Computed values

formula	space group	system	functional	result
InCs2H5	P4/mmm	+1% uniaxial strain along [110]	MACE-MPA-0 (machine-learned potential)	strain energy Es 0.114 meV per atom; uniaxial tensile stress (negative in compression) 0.163 GPa
Ga4BaO7	Pmn2_1	+1% biaxial strain in the (001) plane, other dimensions held	PBEsol	strain energy Es 0.453 meV per atom; average in-plane stress (tensile positive) 0.854 GPa
ZnHg2Cd3Te6	Cm	+3% biaxial strain in the (001) plane, other dimensions held	PET-MAD-S 1.6 (machine-learned potential)	strain energy Es 16.22 meV per atom; average in-plane stress (tensile positive) 2.390 GPa
Cu4Pd8Sc3Y	Immm	+0.75% uniaxial strain along [001]	PET-OMat-S (machine-learned potential)	strain energy Es 0.313 meV per atom; uniaxial tensile stress (negative in compression) 0.878 GPa
Sb2STe2	P2/m	-1% uniaxial strain along [010]	PET-MAD-S 1.6+D3(BJ) (machine-learned potential)	strain energy Es 0.491 meV per atom; uniaxial tensile stress (negative in compression) -0.545 GPa
AgCdGaTe2Se	Cc	+3% biaxial strain in the (100) plane	PBEsol	strain energy Es 13.24 meV per atom; average in-plane stress (tensile positive) 2.417 GPa
Sn2S3Se	P-1	-1.2% biaxial strain in the (001) plane	rev-vdW-DF2	strain energy Es 1.739 meV per atom; average in-plane stress (tensile positive) -0.903 GPa
GaCuTe2	Pm	+1.6% biaxial strain in the (001) plane	r2SCAN+D3(BJ)	strain energy Es 3.061 meV per atom; average in-plane stress (tensile positive) 1.218 GPa